{"compound": "aqueous cleavage of the Si-O bond of Si(CH3)3-OSi(OH)3 (a cluster model of a silylated oxide or low-k film) by water (helped by H2SO4)", "system": "with 3 extra waters treated explicitly, 1 mol L⁻¹ preassembled etchant, direct pathway involving no adduct", "method": "LC-ωPBE-D3(BJ)/SMD//B3LYP-D4", "remark": "this method missed its lab check; the change with temperature is unreliable", "log10 of the reaction rate per bond in 1/s from the Eyring equation at 80 °C with the preassociated etchant complex at 1 M": -1.7, "log10 of the reaction rate per bond in 1/s from the Eyring equation at 160 °C with the preassociated etchant complex at 1 M": -0.7}
{"compound": "clean NiSi(010) slab (Miller indices referred to the Pnma cell with b shortest)", "system": "surface Ni atom (bonded to 4 Si, and to C and In of the adsorbate; 0.4 Å above the adsorbate-free surface's top heavy atom) beside intact adsorbed InMe3, θ = 0.89 nm⁻²", "method": "PBEsol ΔSCF on r2SCAN+rVV10 geometries", "remark": "its lab check passed, but had no case like this; the thin slab distorts; the surface is metastable, as it has a lower form; partly dissociated, with a bond stretched by over 18%; at best metastable, as a reacted form is lower", "Ni 2p3/2 chemical shift referenced to the substrate's own Ni 2p3/2 line [eV]": -0.53}
{"compound": "Ru(0001) (bare) against a-Si₃N₄ terminated by NH₂ at 4.3 per nm² and NH at 4.3 per nm²", "system": "initial uptake of tetrakis(dimethylamido)titanium after the inhibitor bis(dimethylamino)dimethylsilane (100 Pa; a full layer wherever it stays), precursor pressure at the surface 10 Pa", "method": "transition-state theory on r2SCAN+rVV10 (no better than guessing on published processes)", "remark": "this method missed its lab check on sticking probabilities; first steps on ideal surfaces, not a film's selectivity; one patch of a glass that a learned potential made; the slab has a lower form; this approach missed its lab check on selectivity; uptake on Ru(0001) may be too high", "lg of the substrate-to-substrate uptake rate ratio, Ru(0001) divided by Si₃N₄, T = 150 °C": -12.6, "lg of the substrate-to-substrate uptake rate ratio, Ru(0001) divided by Si₃N₄, T = 250 °C": -10.7, "lg of the substrate-to-substrate uptake rate ratio, Ru(0001) divided by Si₃N₄, T = 350 °C": -9.4}
{"compound": "Mg substitutional at the Ga site of freestanding single-layer GaSe", "method": "rev-vdW-DF2", "charge state with the lowest formation energy at midgap E_F [e]": -1}
{"compound": "zinc blende boron arsenide", "system": "Cu at the B position, charge -2, no free-carrier scattering, 1e20 defects/cm³", "method": "PBEsol (partly with r2SCAN force constants) + T-matrix and Boltzmann transport", "remark": "the same calculation in r2SCAN missed its lab check on dopants that give free carriers", "phonon heat conductivity at a temperature of 200 K [W m⁻¹ K⁻¹]": 196, "phonon heat conductivity at a temperature of 400 K [W m⁻¹ K⁻¹]": 122, "phonon heat conductivity at a temperature of 600 K [W m⁻¹ K⁻¹]": 95.6}
{"compound": "zinc blende GaAs", "space_group": "No. 216", "system": "Pt_Ga, charge -1, defect conc. 1E20 cm-3, w/o free-carrier scattering", "method": "HSE06 (partly with r2SCAN force constants) + T-matrix and Boltzmann transport", "remark": "the same calculation in r2SCAN missed its lab check on dopants that give free carriers; the defect's scattering is probably a little low; rough, as its electronic state depends on the k-points; the force constants are rough", "κ_lat at 300 K with boundary scattering (L = 20 nm) [W m⁻¹ K⁻¹]": 5.26, "κ_lat at 300 K with boundary scattering (L = 100 nm) [W m⁻¹ K⁻¹]": 9.22, "κ_lat at 300 K with boundary scattering (L = 1000 nm) [W m⁻¹ K⁻¹]": 13.6}
{"compound": "a-InGaZnO₄ cooled at a rate of 270 × 10¹² K/s", "system": "Zn atom (bonded to 4 O at 1.92 to 2.03 Å), undefected host, quenched structure no. 7", "method": "LAK on r2SCAN geometries", "remark": "such values missed their lab check; a learned potential made the glass", "zinc-67 quadrupolar coupling C_Q [MHz]": -24.4}
{"compound": "gas-phase reaction SnMe3(OPh) → SnMe3 + OPh", "method": "ωB97M(2)//PBE0-D3(BJ)", "remark": "not checked against measurements", "bond dissociation enthalpy (BDE) at 298 K [kJ mol⁻¹]": 296.8}
{"compound": "F₂ on the 2×1 reconstructed Si(100) surface terminated by one Cl per dimer atom", "system": "coverage 0.85 per nm², reacted: split into 2 × F (on Si), 1 F-F bond opened", "method": "HSE06-D3//r2SCAN+rVV10", "remark": "not checked against measurements; other products may be lower", "ΔE_ads, reactive, from the gas phase (exothermic < 0) [eV]": -6.70}
{"compound": "amorphous Ta2O5 with 4.7 OH per nm²", "system": "reaction O-H* + Ru(acac)3 → O-Ru(acac)2* + Hacac (Ru(acac)3 = tris(acetylacetonato)ruthenium), 1.27 nm² cell, gas at 10 Pa", "method": "transition-state theory on rev-vdW-DF2//r2SCAN+rVV10", "remark": "this method missed its lab check on sticking probabilities; crowded by its periodic images; one patch of a glass that a learned potential made; the slab has a lower form", "log10 of the site-normalized net reaction rate in s⁻¹ at 150 °C, with competing channels neglected": -5.8, "log10 of the site-normalized net reaction rate in s⁻¹ at 250 °C, with competing channels neglected": -4.5, "log10 of the site-normalized net reaction rate in s⁻¹ at 350 °C, with competing channels neglected": -4.4, "log10 of the site-normalized net reaction rate in s⁻¹ at 450 °C, with competing channels neglected": -4.4}
{"compound": "aqueous conversion of [NbO(H3SiO4)(OH)2(H2O)2] (distorted octahedral, singlet, ligand bound by 1 O, protonated at O ×3) to [NbO(H3SiO4)(OH)2(H2O)] (trigonal bipyramidal, singlet, ligand bound by 1 O, protonated at O ×3)", "system": "balanced by liquid water; ligand, in any protonation state: silicate", "method": "r2SCAN-D4/SMD//B3LYP-D4 with no outer waters", "remark": "not checked against measurements", "standard-state Gibbs free energy change (25 °C) [kJ mol⁻¹]": 8.4}
{"compound": "near-interface Ge dangling bond backed by three Ge, GeO₂ on Ge(001)", "system": "d_int = 1.5 Å (in Ge, from interface #2)", "method": "HISS", "remark": "one site in one model; shallow levels aren't counted", "thermodynamically stable charge state with the Fermi level at the Ge valence band maximum [e]": 0.00, "most stable charge state for a Fermi level at the Ge conduction-band edge [e]": -1}